First-principles data

r²SCAN+D3(BJ) run on ZnRbAs (P6₃/mmc, No. 194) finished: average electron effective mass = 0.09 m_e
HLE17 run on Ga₅PAs₄ (I-4, No. 82) finished: average electron effective mass = 0.05 m_e
DFT-HSE06 run on NbTa₅N₁₀ (Amm2, No. 38) (remark: doubtful) finished: average electron effective mass = 0.66 m_e
DFT-r2SCAN run on NaGaSe2 (P-3m1) finished: average electron effective mass = 0.40 m_e
HISS run on Ga₂AlLi₃O₆ (P-31m, No. 162) finished: average electron effective mass = 0.49 m_e
AK13 run on ZrLi₂RbCsSe₄ (P2, No. 3) (remark: doubtful) finished: average electron effective mass = 3.55 m_e
DFT-r2SCAN run on Cd₃ZnMgTe₅ (P1, No. 1) finished: average electron effective mass = 0.12 m_e
HSEsol run on MgTl₂F₄ (I4/mmm, No. 139) finished: average electron effective mass = 0.41 m_e
BEEF-vdW run on CaKRbH₄ (I4mm, No. 107) finished: average electron effective mass = 0.85 m_e
DFT-PBEsol run on Ta₂Mg₂O₇ (C2/m, No. 12) finished: average electron effective mass = 1.76 m_e
r²SCAN+rVV10 run on Cd₄S₃O (P-43m, No. 215) finished: average electron effective mass = 0.11 m_e
SG4 run on PbCd₄S₄Se (R3m, No. 160) finished: average electron effective mass = 0.22 m_e
N12 run on PbSnSi₂O₈ (P2/m, No. 10) finished: average electron effective mass = 0.28 m_e
DFT-HSE06 run on PNSe (P32) finished: average electron effective mass = 0.87 m_e
BLYP run on BiAuTe2 (R-3m) (remark: doubtful) finished: average electron effective mass = 0.23 m_e
DFT-r2SCAN run on SnGe2SiO8 (Cmmm) finished: average electron effective mass = 0.28 m_e